First-principles data

clean Ir(111) single-crystal surface, ordered monolayer of the thiol C6H5F9S (R-SH → RS* + ½ H2, R = 1H,1H,2H,2H-perfluorohexyl), packing density 3.14 molecules/nm², 2 per supercell by rev-vdW-DF2 (remark: this kind of calculation missed its lab check; such tilts were far too large) -> average angle between the molecular tails and the surface normal 44.5 degrees
polar Pca2₁ ZrO2 with cation-site fractions of 6.25% Y and 3.12% W, fully relaxed, one Zr29Y2WO64 special quasirandom structure (SQS), single-domain, x_1 along the long axis and x_3 along P, with P referenced to fluorite by DFT-r2SCAN (remark: not checked against measurements) -> piezoelectric modulus e33 -1.66 C/m2, piezoelectric modulus e31 -2.34 C/m2, piezoelectric modulus e32 -2.03 C/m2, piezoelectric modulus e15 -0.34 C/m2, piezoelectric modulus e24 0.71 C/m2
gas-phase dissociative ionization e⁻ + Mo(vtms)(CO)5 → Mo(CO)5 + SiMe3(vinyl)⁺ + 2 e⁻, vtms: vinyltrimethylsilane by r2SCAN-D4//ωB97X-D3(BJ) (remark: not checked against measurements) -> minimum energy thermochemically required for the reaction at 0 K 10.01 eV
anatase TiO2 (I41/amd), N on O's site, net spin 0 μB at charge +7 and 1 μB at charge +6 by DD-r2SCAN (remark: it has rearranged away from the named sites; the same atoms are lower as another defect; one charge is never the lowest (negative U); an unsure charge correction; such values missed their lab check) -> ΔE_rel at q = +7, initial geometry q = +6 1.92 eV, ΔE_rel at q = +6, initial geometry q = +7 1.73 eV
tetragonal (P42/nmc) Hf0.75Zr0.25O2 with Sr on 6.25% of the cation sites and compensating vacancies on 3.12% of the O sites, stress-free, one quasi-random Hf23Zr7Sr2O62 cell by r2SCAN+rVV10 (remark: this method missed its lab check; the tetragonal cell is distorted, and is tetragonal only on average) -> energy relative to the polar o-phase (Pca2_1) -17.1 meV per formula unit
reaction Ru(EtCp)2(g) + 31/3 O3(g) → Ru(s) + 14 CO2(g) + 6 H2(g) + 3 H2O(g) by CCSD(T) with measured sublimation enthalpies -> change in enthalpy on reaction, ΔH, at 298 K -81.31 eV
monoclinic HfO2(010) between Mo(110) electrodes with 5.6 more O per nm², Mo atom (bonded to 1 N at 1.90 Å and 10 Mo at 2.59 to 3.36 Å; bonded to the added N; in the electrode's outer plane) at N on O's site (1.7 Å into the monoclinic HfO2(010) from the electrode's outer plane) in a stack by LAK ΔSCF on r2SCAN geometries (remark: atoms' shifts narrowly missed their lab check; one small model of the interface) -> Mo 3d5/2 BE (vs. EF, calibrated to one measured line) 228.19 eV, Mo 3d core-level shift relative to the mean binding energy inside the defect-free electrode 0.00 eV
HfO2, primary knock-on oxygen atom, baddeleyite, monoclinic, a < b < c, β = 99°, PKA with 3 Hf nearest bonded neighbours, 192 atoms, 0 K, PKA [0.56 1 0.7], angle to a bonded-neighbour direction 55°, impact parameter 0.8 Å relative to the O atom 2.7 Å ahead, ER = 35.7 eV, single trajectory by r2SCAN molecular dynamics -> number of hafnium vacancies remaining 0.00, number of oxygen vacancies remaining 1, final count of defect atoms (interstitials + shifted atoms + antisites) 2, number of atoms that replaced another atom of the same element 0.00, final distance of the primary recoil atom from its original lattice site 6.7 Å